Simulation summary

Within harmonic transition-state theory on optB88-vdW//rev-vdW-DF2, the dissociation of adsorbed Cp into adsorbed cyclo[CCHCHCHCH] and an adsorbed H atom on Rh(111) (remark: the same calculation in rev-vdW-DF2 missed its lab check on barriers) is found to have a log10 of the forward rate coefficient in s⁻¹ at 200 °C of 2.3, a log10 of the forward rate coefficient in s⁻¹ at 300 °C of 4.2, a log10 of the forward rate coefficient in s⁻¹ at 400 °C of 5.6 and a common logarithm of the rate constant of the back reaction in s⁻¹ per site, at 300 °C and unit coverages of 9.4.
The reaction O-H* + SiH4 → O-SiH3* + H2 on amorphous HfO2 surface with an OH density of 6.7 nm⁻² (in-plane cell area 1.19 nm²) was studied in rev-vdW-DF2//r2SCAN+rVV10 (remark: r2SCAN+rVV10 missed its lab check on barriers; one patch of a glass that a learned potential made), where its surface reaction barrier starting from the adsorbed state equals 0.86 eV and its transition-state level, with the zero of energy at the separated reactants equals 0.53 eV.